Simulation summary

crystal & method & remark & result & experiment \\
\hline
Bi4Se3 (0001) (R-3m) contact on CaMg2N2 (0001) (P-3m1) & r2SCAN+rVV10 with HSE06 band edges & this method failed a lab check: a barrier's change between two metals on one substrate & electron barrier 2.83 eV; hole barrier 0.47 eV & - \\
MgPd (111) (Pm-3m) contact on WSe2 (0001) (P63/mmc) & r2SCAN+rVV10 with HSE06 band edges & this method failed a lab check: a barrier's change between two metals on one substrate & electron barrier 0.58 eV; hole barrier 0.83 eV & - \\
Pm-3m LuPd(111) on C2/m As2Te3(100) & r2SCAN+rVV10 with HSE06 band edges & this method failed a lab check: a barrier's change between two metals on one substrate & electron barrier 0.05 eV; hole barrier 0.61 eV & - \\
Ga2AsP (110)–Dy interface & r2SCAN with HSE06 band edges & this method failed a lab check: a barrier's change between two contacts on one III–V crystal; this method failed a lab check: a barrier's change between two nitrides or other such compounds on Si or Ge; 4f levels left out & electron barrier 0.94 eV; hole barrier 0.87 eV & - \\
Pm-3m CuAu3(111) on P41212 SiO2(101) & r2SCAN+rVV10 with HSE06 band edges & this method failed a lab check: a barrier's change between two metals on one substrate & electron barrier 3.67 eV; hole barrier 3.89 eV & - \\
Pd2Ge (10-10) (P-62m) contact on SrZrN2 (10-14) (R-3m) & r2SCAN+rVV10 with HSE06 band edges & this method failed a lab check: a barrier's change between two metals on one substrate & electron barrier -0.08 eV; hole barrier 1.23 eV & - \\
TiSi on c-BN(110) & r2SCAN with HSE06 band edges & this method failed its lab check & electron barrier 3.31 eV; hole barrier 2.47 eV & - \\
α-Ga2O3 (0001)–CuZn interface & r2SCAN with HSE06 band edges & this method failed its lab check & electron barrier 0.96 eV; hole barrier 3.67 eV & - \\
Si (001)–Rh2Sb interface & r2SCAN with HSE06 band edges & this method failed its lab check & electron barrier 0.57 eV; hole barrier 0.54 eV & - \\
diamond (001)–Pd5B2 interface & r2SCAN with HSE06 band edges & this method failed its lab check & electron barrier 4.35 eV; hole barrier 0.94 eV & - \\
Ti0.9Y0.1O1.19N0.51/SiGe3 gate stack & r2SCAN with hybrid band edges & a learned potential made the glass; this method failed its lab check & electron barrier 0.331 eV; hole barrier 1.98 eV & - \\
Al3Sc (111) on an YAlO3 (100) substrate & r2SCAN+rVV10 with HSE06 band edges & - & electron barrier 2.83 eV & - \\
ZrSi on GaAs(001) & r2SCAN with HSE06 band edges & this method failed a lab check: a barrier's change between two contacts on one III–V crystal; this method failed a lab check: a barrier's change between two nitrides or other such compounds on Si or Ge & electron barrier 0.65 eV; hole barrier 0.58 eV & - \\
Si (111)–Al interface & r2SCAN with HSE06 band edges & - & electron barrier 0.52 eV; hole barrier 0.60 eV & Al on Si: Schottky barrier for electrons = 0.71 eV (film, (111) face, epitaxial Al, same for type-A and type-B, current-voltage), Schottky barrier for holes = 0.58 eV (typical value, p-type) \\
Co2FeAl (100) (Fm-3m) contact on Ba5Sb4 (100) (Cmce) & r2SCAN+rVV10 with HSE06 band edges & this method failed a lab check: a barrier's change between two metals on one substrate & electron barrier 0.20 eV; hole barrier 0.51 eV & - \\
Ta2Se (001) (P4/nmm) contact on CuBr (110) (F-43m) & r2SCAN+rVV10 with HSE06 band edges & this method failed a lab check: a barrier's change between two metals on one substrate & electron barrier 0.77 eV; hole barrier 1.42 eV & - \\
MoO2 (101) (P42/mnm) contact on Ta2O5 (100) (C2/c) & r2SCAN+rVV10 with HSE06 band edges & this method failed a lab check: a barrier's change between two metals on one substrate & electron barrier 1.28 eV; hole barrier 3.41 eV & - \\
diamond (110)–Ba interface & r2SCAN with HSE06 band edges & this method failed its lab check & electron barrier 3.84 eV; hole barrier 1.46 eV & - \\
6H-SiC (0001)–RhTe interface & r2SCAN with HSE06 band edges & this method failed its lab check & electron barrier 1.41 eV; hole barrier 1.50 eV & - \\
Hf0.5Ti0.5O1.71N0.19/4H-SiC gate stack & r2SCAN with hybrid band edges & a learned potential made the glass; this method failed a lab check: barrier for electrons & electron barrier -0.273 eV & - \\
TiAl (101) on a corundum-type Al2O3 (0001) substrate & r2SCAN+rVV10 with HSE06 band edges & - & electron barrier 4.37 eV & - \\
La (111) on a MgCO3 (10−14) substrate & r2SCAN+rVV10 with HSE06 band edges & - & electron barrier 1.42 eV & - \\
Ge (110)–Cr3Si interface & r2SCAN with HSE06 band edges & - & electron barrier 0.46 eV; hole barrier 0.19 eV & - \\
CdTe (110)–Yb interface & r2SCAN with HSE06 band edges & this method failed a lab check: a barrier's change between two contacts on one III–V crystal; this method failed a lab check: a barrier's change between two nitrides or other such compounds on Si or Ge & electron barrier -0.21 eV; hole barrier 1.46 eV & - \\
Si (001)–SrGe interface & r2SCAN with HSE06 band edges & - & electron barrier 0.29 eV; hole barrier 0.83 eV & - \\
ZnO (10-10)–Ni3Sb interface & r2SCAN with HSE06 band edges & this method failed its lab check & electron barrier 0.11 eV; hole barrier 2.39 eV & - \\
ZnO (10-10)–V3Sb interface & r2SCAN with HSE06 band edges & this method failed its lab check & electron barrier -0.16 eV; hole barrier 2.66 eV & - \\
Fddd TiGe2(010) on Pnma GeS(100) & r2SCAN+rVV10 with HSE06 band edges & this method failed a lab check: a barrier's change between two metals on one substrate & electron barrier 0.37 eV; hole barrier 1.32 eV & - \\
TiAl2 on SiGe(001) & r2SCAN with HSE06 band edges & this method failed its lab check & electron barrier 0.34 eV; hole barrier 0.70 eV & - \\
RuAl (110) on a CdF2 (110) substrate & r2SCAN+rVV10 with HSE06 band edges & - & electron barrier 0.06 eV & - \\
LaIr5 on Ge(110) & r2SCAN with HSE06 band edges & this method failed its lab check & electron barrier 0.55 eV; hole barrier 0.11 eV & - \\
AlN (10-10)–Cr interface & r2SCAN with HSE06 band edges & this method failed its lab check & electron barrier 2.43 eV; hole barrier 3.18 eV & - \\